Calculated properties

Compound	Functional	Remark	Thermodynamic threshold energy at 0 K [eV]
gas-phase dissociative ionization e⁻ + P(OH)(OiPr)2 → P(OH)(OiPr)⁺ + OiPr + 2 e⁻	ωB97M-V//ωB97X-D3(BJ)	not checked against measurements	10.44
gas-phase dissociative ionization e⁻ + SbH(NEtMe)2 → Sb(NEtMe)2 + H⁺ + 2 e⁻	CCSD(T)//ωB97X-D3(BJ)	not checked against measurements	16.34
the gas-phase dissociative ionization e⁻ + BBr3(NHMe2) → BBr2(NHMe2) + Br⁺ + 2 e⁻	CCSD(T)//ωB97X-D3(BJ)	not checked against measurements	15.78
gas-phase dissociative ionization e⁻ + Co(CO)2(NO)(SMe2) → Co(CO)(NO)(SMe2)⁺ + CO + 2 e⁻	r2SCAN-D4//ωB97X-D3(BJ)	not checked against measurements	8.71